DFT results

| Formula | Space group | Method | Result |
|---|---|---|---|
| Ti$_{2}$ZrHfSi$_{8}$ | Cm, No. 8 | DFT (PBEsol) | mean distance from Zr to its 10 nearest neighbours 2.769 Å; mean distance from Hf to its 10 nearest neighbours 2.767 Å |
| Ti$_{3}$ZrGe$_{4}$Si$_{4}$ | C222, No. 21 | DFT (r2SCAN) | mean distance from Zr to its 10 nearest neighbours 2.807 Å |
| Ti2ZrVGe2Si6 | C222 | DFT (PBEsol) | mean distance from Zr to its 10 nearest neighbours 2.753 Å |